Calculated properties

| Formula | Symmetry | Case | Method | Remark | Result |
|---|---|---|---|---|---|
| CoPt3 | R-3m | (11-20) surface, 4.1 Å film | PBEsol | - | N(E) within ~0.2 eV of EF 1.457 states/eV per atom; spin polarization near the Fermi level -58.36 %; largest atomic spin magnetic moment 2.160 μ_B |
| TiRh2Si | I4/mmm | (100) surface, 3.9 Å film | r2SCAN+SOC | - | N(E) within ~0.2 eV of EF 0.850 states/eV per atom |
| MnFe4 | R-3m | - | r2SCAN | - | N(E) within ~0.2 eV of EF 0.693 states/eV per atom; spin polarization near the Fermi level -58.74 %; largest atomic spin magnetic moment 3.545 μ_B |
| Zr3C2N | - | (10-10)-cut slab, about 8 Å thick ({211} on the underlying cubic axes), with O for the outermost C | PBEsol | - | N(E) within ~0.2 eV of EF 0.480 states/eV per atom |
| Zr3Te | - | (110)-cut slab, about 10 Å thick, with Se for the outermost Te | LDA (VWN) | - | N(E) within ~0.2 eV of EF 1.226 states/eV per atom |
| In8Sn3 | C2/m | (110) surface, 8.7 Å film | r2SCAN | - | N(E) within ~0.2 eV of EF 0.330 states/eV per atom |
| Sc5Se4S | Immm | (010) surface, 10.7 Å film | PBEsol | - | N(E) within ~0.2 eV of EF 0.689 states/eV per atom |
| FeB-type titanium monosilicide | - | - | MGGAC | - | N(E) within ~0.2 eV of EF 0.260 states/eV per atom |
| Ti3Sb | I4/mcm | (101) surface, 11.6 Å film | r2SCAN+SOC | - | N(E) within ~0.2 eV of EF 0.951 states/eV per atom |
| Fe4NiAl5 | P4/mmm | (110) surface, 4.0 Å film | BEEF-vdW | doubtful | N(E) within ~0.2 eV of EF 0.731 states/eV per atom; spin polarization near the Fermi level -38.69 % |
| MgScHfFe | P4mm | (110) surface, 8.6 Å film | WC | - | N(E) within ~0.2 eV of EF 0.754 states/eV per atom |
| MgV4AlC2 | P-6m2 | (11-20) surface, 4.4 Å film | HSE06 | - | N(E) within ~0.2 eV of EF 0.426 states/eV per atom |
| FeTaTe3 | P2_1/m | atomically thin sheet, 2 layers | BEEF-vdW | - | N(E) within ~0.2 eV of EF 0.411 states/eV per atom; largest atomic spin magnetic moment 2.159 μ_B |
| Fe2Ga3 | P-3m1 | (0001) surface, 14.6 Å film | HSEsol | - | N(E) within ~0.2 eV of EF 0.316 states/eV per atom; spin polarization near the Fermi level -17.19 %; largest atomic spin magnetic moment 3.000 μ_B |
| Y8InSe4 | I4/m | (101) surface, 3.8 Å film | HISS | - | N(E) within ~0.2 eV of EF 0.666 states/eV per atom |
| Sc5RuPd4 | P4/mmm | (110) surface, 9.1 Å film | HSE03 | doubtful | N(E) within ~0.2 eV of EF 0.499 states/eV per atom |